First-principles data

* ZnTiF6 (Fm-3m, #225): SevenNet-0+D3(BJ) (machine-learned potential) lowest optical phonon frequency at Γ (imaginary shown as negative) -54.38 cm⁻¹
* Ta4Nb2C5N (Cm, #8): GGA-PBEsol average volume per atom 11 Å3/atom
* CaAgGa3 (I-4m2): PET-OMat-S (machine-learned potential) heat of formation -0.4 eV per atom
* MgAgSn2 (P4/mmm): GGA-PBEsol heat of formation -0.1 eV per atom
* TiTa2VC2 (Pm): HSE DOS near EF (about ±0.2 eV) 0.271 states/eV per atom
* MgFeO4 (Pnc2, #30): r²SCAN largest local magnetic moment (spin contribution) 2.180 Bohr magnetons
* NaAlS2 (I-4m2, #119): revTPSS harmonic mean of the directional hole effective masses 0.980 m_e
* CsMg2Hg2As3 (Pmmm, #47): r²SCAN electron effective mass m* 0.07 m_e